DFT results

Crystal, Case, Functional, Remark, Result
amorphous indium-zinc oxide (2:1 In:Zn), "In atom (bonded to 5 O; 3.22 Å from the defect) at two interstitial H from a split H2 (charge 0; as one H on metal and a hydroxyl; the metals nearest to either H are Zn at 1.6 Å, Zn at 2.4 Å, In at 2.5 Å, Zn at 2.6 Å and In at 2.7 Å)", HSE06 on r2SCAN geometries, "such values missed their lab check, which had only other elements; a learned potential made the glass", C_Q (e²qQ/h) of ¹¹⁵In 217 MHz
amorphous indium-zinc oxide (5:1 In:Zn), "In atom (bonded to 4 O; 3.70 Å from the defect) at interstitial H (charge -1; as H on metal; nearest metals In at 1.8 Å, In at 2.3 Å, In at 2.4 Å, In at 3.6 Å and In at 3.7 Å)", HSE06 on r2SCAN geometries, "such values missed their lab check, which had only other elements; a learned potential made the glass; usually not the lowest form at this charge; includes a lasting rearrangement of the glass", C_Q (e²qQ/h) of ¹¹⁵In 255 MHz
In2O3 in the amorphous state, "In atom (bonded to 5 O and 1 H; to 5 O without the defect; 2.02 Å from the defect) at interstitial H (charge -1; as H on metal; nearest metals In at 1.8 Å, In at 2.0 Å, In at 2.9 Å, In at 3.1 Å and In at 3.1 Å)", r2SCAN, "such values missed their lab check, which had only other elements; a learned potential made the glass; usually not the lowest form at this charge; includes a lasting rearrangement of the glass", C_Q (e²qQ/h) of ¹¹⁵In 224 MHz; quadrupole asymmetry parameter η 0.34
amorphous phase of In-Ga-Zn-O with 3:1:1 cation stoichiometry, "In atom (bonded to 5 O; 3.57 Å from the defect) at an O vacancy (charge 0; the missing O was bonded to 3 In; nearest metals In at 1.7 Å, In at 1.9 Å, In at 2.0 Å, In at 3.6 Å and Zn at 3.7 Å)", r2SCAN, "such values missed their lab check, which had only other elements; a learned potential made the glass", C_Q (e²qQ/h) of ¹¹⁵In -204 MHz; quadrupole asymmetry parameter η 0.39